1. Y2NbPd9 (P4/mmm): DFT (r2SCAN) unscreened plasma frequency 3.21 eV, root-mean-square Fermi velocity 6.89 ×10⁵ m/s, product of electrical resistivity ρ and carrier mean free path λ 33.7 ×10⁻¹⁶ Ω m², lowest plasma frequency ωp 3.15 eV, ωp,max 3.24 eV, ρλ product along the best axis 31.9 ×10⁻¹⁶ Ω m²
2. BiInS (C2/m): r2SCAN+rVV10 Pugh's ratio B/G 1.99, longitudinal wave velocity 2.23 km s⁻¹, transverse acoustic velocity 1.22 km s⁻¹, vm 1.36 km s⁻¹, Debye temperature (ΘD) 131 K, minimum phonon thermal conductivity 0.27 W/m·K
3. La5Ir2AgIn2 (P4/mbm): DFT (r2SCAN) calculated bandgap energy 0.00 eV
4. TaNbMn (I4mm): DFT (r2SCAN) N(EF) 0.39 per eV per atom